Crystal	Symmetry	System	Theory	Result
orthorhombic WOs₃	Pmmn, #59	-	DFT-r2SCAN	formation energy per atom -0.03 eV/atom
tetragonal Cu₄CdFeIn₂Te₈	P4̄, #81	-	DFT-r2SCAN	modulus of rigidity 17 GPa; E 47 GPa
orthorhombic MgNi₂O₄	Imma, #74	-	r²SCAN+U	largest local moment 1.70 μ_B; μ_0M_s 0.00 T; E(lowest non-FM order) − E(FM) -4 meV per magnetic atom
monoclinic Mg₅In₄Ga₂O₈(PO₄)₄	C2/m, #12	Si-for-Ga substitution (Si_{Ga})	the study of a defect in DD-RSH-CAM (in r²SCAN+rVV10's lattice)	EC − ED (DD-RSH-CAM) 0.62 eV; DD-RSH-CAM acceptor ionisation energy of the defect, measured from the valence band edge 6.58 eV; deepest defect level from the nearest band edge (DD-RSH-CAM) 0.62 eV
monoclinic CsSc₁₀Hf₄Te₂₄	C2/m, #12	-	r²SCAN+rVV10	formation energy per atom -1.26 eV/atom
orthorhombic Ni₇Al₂O₁₀	Pmma, #51	-	r²SCAN+U	largest local moment 1.66 μ_B; μ_0M_s 0.00 T; E(lowest non-FM order) − E(FM) -102 meV per magnetic atom
triclinic Zr₃Ti₆SbO₂₀	P1, #1	-	DFT-r2SCAN	atomic volume 10.9 A^3/atom
tetragonal CsMn₆Ge₂	P4/mmm, #123	-	DFT-r2SCAN	K0 33 GPa